Simulation summary

(111)-oriented copper with 6.1 × 10¹⁴ iodine atoms/cm² added to its bare surface, recoil ejection of I from the surface, 0.66 nm² slab at 0 K, outermost I with 3 bonds to substrate Cu, launched at 3.1 eV along the outward normal, single run by r2SCAN molecular dynamics (remark: may be off, as the trajectory didn't conserve energy well) -> greatest force pulling the I back 1.47 eV/Å, rise of the I at the greatest force 0.70 Å, angle of its flight from the normal (as the I comes clear) 0 degrees, kinetic energy of its lateral motion (as the I comes clear) 0.00 eV, kinetic energy of the slab (as the I comes clear) 0.19 eV, largest displacement in the slab (as the I comes clear) 0.14 Å